Calculated properties

- Ca4SSe3 (Cmmm): PBEsol lowest Γ-point phonon frequency excluding acoustic modes (imaginary reported as negative) 87.34 cm^-1, one-third of the trace of the high-frequency dielectric tensor 5.691, long-wavelength refractive index n∞ averaged over polarisation directions 2.386
- K4H2ClBr (P2/m), -3% biaxial strain in the (001) plane: r2SCAN lowest Γ-point phonon frequency excluding acoustic modes (imaginary reported as negative) 57.39 cm^-1
- Ga₃PAsSb (Cm, no. 8): SevenNet-0 (machine-learned potential) lowest Γ-point phonon frequency excluding acoustic modes (imaginary reported as negative) 39.78 cm^-1
- hexagonal Pd₂Ge: r2SCAN lowest Γ-point phonon frequency excluding acoustic modes (imaginary reported as negative) 55.34 cm^-1
- CaHOF (R3m, no. 160), under biaxial strain of +1.6% in the (0001) plane, other dimensions fixed: SevenNet-l3i5 (machine-learned potential) lowest Γ-point phonon frequency excluding acoustic modes (imaginary reported as negative) 214.2 cm^-1
- Ce2Rh (R-3m): SevenNet-0 (machine-learned potential) (remark: doubtful: it relaxed to a cell whose proportions differ from the given one's by over 8%) lowest Γ-point phonon frequency excluding acoustic modes (imaginary reported as negative) 48.98 cm^-1
- AuCuGa₂O₄ (P6̄m2, no. 187): HSE06 lowest Γ-point phonon frequency excluding acoustic modes (imaginary reported as negative) 50.56 cm^-1
- Mg₂SnGeN₄ (Pmn2₁, no. 31), under uniaxial strain of -1.5% in the [100] direction, other dimensions fixed: r2SCAN lowest Γ-point phonon frequency excluding acoustic modes (imaginary reported as negative) 104.7 cm^-1, one-third of the trace of the high-frequency dielectric tensor 5.057, long-wavelength refractive index n∞ averaged over polarisation directions 2.249